Computed values

PdCoO₂ delafossite, at 3 GPa | DFT (PBE) | change in volume: -1.474 %